Calculated properties

Q: What does HSE06 ΔSCF on r2SCAN geometries give for Hf-site Pt (Pt_Hf) in HfZrO4 (space group Pc, No. 7) (polar orthorhombic phase, Hf and Zr in alternate (001) planes, charge -4, atom: Pt with 3 O at 2.03 to 2.40 Å, 1 Hf at 2.61 Å and 2 Zr at 2.73 to 2.89 Å, part of the defect) (remark: such values missed their lab check, which had only other elements)?
A: The Pt 4f BE shift referenced to the platinum-on-hafnium defect with charge -2 is -2.34 eV.